compound & space group & system & theory & remark & result & expt. \\
\hline
ordered AgIn$_{0.5}$Al$_{0.5}$Se$_2$ & I$\bar{4}$, no. 82 & - & r2SCAN+rVV10 & - & ρ 5.39 g/cm3; decomposition energy ΔE$_d$ (compound minus competing phases) 1 meV/atom; cohesive energy 3.54 eV per atom & - \\
Sc$_2$O & Fd$\bar{3}$m, no. 227 & (111) surface plane & r2SCAN & - & surface energy γ 1.24 J m-2 & - \\
Li8PdO6 & R-3 & - & r2SCAN & - & mean atomic volume 8.3 A^3/atom & - \\
ordered Cd$_{0.2}$Zn$_{0.8}$O & P3m1, no. 156 & - & r2SCAN & - & ε$_{elec}$ from r2SCAN 5.54 & - \\
SrCo2(AsO4)2 & P-1 & - & r2SCAN+U & - & largest local moment 2.58 μB; saturation magnetisation μ_0M_s 0.00 T; lowest energy among non-FM spin configurations, referenced to FM -5 meV per magnetic atom & - \\
zirconium germanate (ZrGeO$_4$) & Cmmm, no. 65 & - & HSE06 & - & calculated bandgap energy 3.07 eV & - \\
RhPd & R$\bar{3}$m, no. 166 & - & optB86b-vdW & - & magnetic moment 0.00 μB per atom & - \\
InAsSe & Pnma, no. 62 & - & r2SCAN+rVV10 & - & ρ 5.56 g/cm3; decomposition energy ΔE$_d$ (compound minus competing phases) 41 meV/atom; cohesive energy 3.22 eV per atom & - \\
Li$_7$W$_5$O$_{16}$ & Cm, no. 8 & - & r2SCAN & the magnetic order is undecided & magnetic moment 0.04 μB per atom & - \\
TaCuSi & Pnma, no. 62 & - & HSE06, intrinsic part, bands filled at 300 K & - & intrinsic spin Hall conductivity calculated with HSE06 -1448 ħ/e S/cm; HSE06 spin Hall conductivity with spin polarization parallel to the spin current 243 ħ/e S/cm & - \\
Mg$_2$Sc$_3$CrS$_8$ & R$\bar{3}$m, no. 166 & temperature: 300 & PBEsol & without scattering by spins & maximum directional κ$_{lat}$ at room temperature from the phonon BTE with PBEsol force constants 8.63 W/(m K); average lattice thermal conductivity of the isotopically pure crystal at room temperature (BTE, PBEsol) 8.48 W/(m K); PBEsol lattice thermal conductivity κ$_a$ at room temperature from the Peierls–Boltzmann equation 8.63 W/(m K); PBEsol phonon thermal conductivity in the b direction at room temperature from Boltzmann transport theory 8.63 W/(m K); PBEsol phonon thermal conductivity in the c direction at room temperature from the Boltzmann transport equation 8.08 W/(m K) & - \\
orthorhombic inverse perovskite Sr$_3$SiO & - & - & r2SCAN & - & lattice thermal conductivity along the a axis at room temperature from the Boltzmann transport equation with r2SCAN 2.59 W/(m K); b-axis κ$_l$ at room temperature obtained by solving the BTE with the r²SCAN functional 2.75 W/(m K); c-axis lattice thermal conductivity at room temperature from the Boltzmann transport equation with r2SCAN 2.67 W/(m K); phonon mean free path at 50% cumulative lattice thermal conductivity at room temperature (BTE, r2SCAN) 7.8 nm; isotropic average of the lattice thermal conductivity tensor at room temperature without isotopic disorder (phonon Boltzmann equation, r2SCAN meta-GGA) 2.69 W/(m K); four-phonon (4ph) share of scattering among the phonons responsible for heat transport at room temperature from the Peierls–Boltzmann equation in r2SCAN 13.0 % & - \\
calcium acetylide-III & C2/m, no. 12 & - & r2SCAN+rVV10 & - & ρ 2.22 g/cm3; decomposition energy ΔE$_d$ (compound minus competing phases) 104 meV/atom; cohesive energy 6.02 eV per atom & density 2.17 g/cm³ (III, X-ray density) \\
ZrNb$_5$C$_6$ & C2/m, no. 12 & - & r2SCAN & - & bulk modulus B$_0$ 298 GPa & - \\
germanium tetrahydride (GeH$_4$) & P2$_1$2$_1$2$_1$, no. 19 & - & r2SCAN+D4 & - & highest zone-centre vibrational wavenumber excluding the longitudinal-optical (LO) shift 2190 cm-1 & - \\
CaScSbTe & P63mc & (10-10) surface & r2SCAN+rVV10 & - & valence band maximum below the vacuum level 4.67 eV & - \\